DFT results

According to rev-vdW-DF2//r2SCAN+rVV10, the etch step (*Si)SiH(OH)2 + H2O(g) → *SiH + SiH(OH)3(g) (H2O breaking the last Si-Si back bond) on Si(111), with one H on each top Si atom (1.15 nm² cell) (remark: not checked against measurements) has an adsorption energy before reaction (negative if bound) of -0.39 eV, a reaction energy (from the separated reactants to the separated products) of -0.80 eV, a reaction energy (from the separated reactants to the adsorbed products, before desorption) of -1.01 eV and a desorption energy of the gaseous product of 0.21 eV.